Simulation summary

- Ca<sub>2</sub>AgAu<sub>3</sub>Ge<sub>2</sub>S<sub>8</sub> in No. 3: PET-OMAD-S (machine-learned potential) mean atomic volume 22.2 Å^3/atom
- Ni3Cu in P4/mmm, (110) surface, 3.5 Å film: DFT-PBEsol γ<sub>surf</sub> 2.45 J/m²